Computed values

Calculations on ordered Ga₀.₅Al₁.₅O₃ in R3 ((0001) plane strained biaxially by +1.5%) with r²SCAN yield a volume of 9 Å³ per atom. With vdW-DF-C09, we obtain for AlGe₂SbTe₅ in P3m1 (at 1.5 GPa) a computed band gap of 0.0 eV. Calculations on Ce2TaPO8 in Cm with SevenNet-l3i5 (machine-learned potential) yield a volume of 12 Å³ per atom. With GGA-PBEsol, we obtain for FeMnNi₂ in Pmmm a lattice constant a of 2.483 Å, a lattice constant b of 3.542 Å, a lattice constant c of 4.960 Å, a density of 8.685 g/cm³, a mean distance to the nearest neighbour of 2.466 Å and a shortest distance from Mn to its first shell of neighbours of 2.480 Å. With RPBE, we obtain for FeMnTiV in P4mm a computed band gap of 0.0 eV. With SevenNet-0 (machine-learned potential), we obtain for O₆PbSr₂Ti in P4/mmm a bulk modulus of 130 GPa. With GGA-PBEsol, we obtain for Co₂LiSn in Fm3̄m a Poisson's ratio (Hill average) of 0.283, a longitudinal speed of sound in a polycrystal of 5.445 km/s, a transverse speed of sound in a polycrystal of 2.997 km/s and an elastic Debye temperature of 428.2 K. Calculations on In₂N₄ScY in Cm ([001], [010] shear strain component = +4.5%) with optB88-vdW yield an energy relative to the unstrained cell of 8.280 meV/atom and a shear stress of 4.454 GPa. Calculations on Sr2TiRuO6 in I4/m (-0.8% biaxial strain in the (001) plane) with LAK yield a computed band gap of 0.0 eV. With MACE-MPA-0 (machine-learned potential), we obtain for ordered NaTa₀.₅Nb₀.₅O₃ in R3 a lowest optical phonon at the zone centre (negative if imaginary) of 131.7 cm⁻¹. Calculations on ordered Sn₀.₁₂₅Ge₀.₈₇₅ in Pmm2 with PBE+rVV10L (remark: doubtful: it includes the strain energy of another functional's geometry) yield an energy of formation of 0.0 eV per atom. Calculations on NiSi₄Ti₂W in Pm with GGA-PBE yield a density of states within about 0.2 eV of the Fermi level of 0.474 states/eV per atom.